DFT-r2SCAN gives NaLi2US4 (I-4m2) an electron mass (in the ab plane) of 4.3 m_e and an electron mass (along c) of 37 m_e. DFT-r2SCAN predicts that Y2AmF8 (C2/m) has an electron mass (at 4° from the normal to the ab plane) of 0.59 m_e, an electron mass (at 4° from a) of 0.65 m_e and an electron mass (along b) of 0.68 m_e.